Simulation summary

| crystal | symmetry | method | remark | heat of formation [eV per atom] |
|---|---|---|---|---|
| Zn3PbS4 | Pm-3m | SCAN | doubtful: it includes the strain energy of another functional's geometry | -0.4 |
| La3AgAl3Ge2 | P-62m | r²SCAN+SOC | doubtful: it includes the strain energy of another functional's geometry | -0.6 |
| Mg4ZnSSe4 | P1 | r²SCAN-L | doubtful: it includes the strain energy of another functional's geometry | -1.3 |
| Co3Cu2 | R-3m | r²SCAN+rVV10 | doubtful: it includes the strain energy of another functional's geometry | 0.1 |